First-principles data

At the r2SCAN meta-GGA level, KMnCrTe2 (I-4m2) shows an atomic volume of 29 A^3/atom.